First-principles data

According to DFT (PBEsol), Ru/Pt(111) (single adatom, 3% biaxial tensile strain) has a nearest-neighbour distance to Pt at the saddle point for the most facile hop of 2.37 angstrom, an elevation above the unadsorbed surface's outermost atom at the activated state of the easiest hop of 1.62 angstrom, a QTAIM (Bader) charge at the saddle point of the lowest-barrier hop of 0.41 e and an abs(ms) of the adatom from Hirshfeld partitioning, saddle point of the lowest-barrier hop of 2.18 μ_B.